Simulation summary

orthorhombic LuTi2O5F in Pnma was studied in HSE06, where its magnetic moment per atom equals 0.0 μ_B/atom.
rhombohedral Li4FeNb3O12 in R3 was studied in r2SCAN (remark: the magnetic order is undecided), where its magnetic moment per atom equals 0.1 μ_B/atom.
Within r2SCAN, monoclinic Fe8Co2Ge in C2/m is found to have a magnetic moment per atom of 2.3 μ_B/atom.
Within r2SCAN+rVV10, orthorhombic ZnSb2O4 in Pnma is found to have a magnetic moment per atom of 0.0 μ_B/atom.
Within r2SCAN+U, tetragonal MgNi2O4 in P4122 is found to have a magnetic moment per atom of 0.3 μ_B/atom.
Within r2SCAN, tetragonal Ba7Ca(O2)8 in I4/mmm is found to have a magnetic moment per atom of 0.0 μ_B/atom.
Within r2SCAN+rVV10, tetragonal Sr4Ga2O6Te in I4/mmm is found to have a magnetic moment per atom of 0.0 μ_B/atom.
Within r2SCAN, monoclinic SrAg3Ru4O12 in C2/m is found to have a magnetic moment per atom of 0.0 μ_B/atom.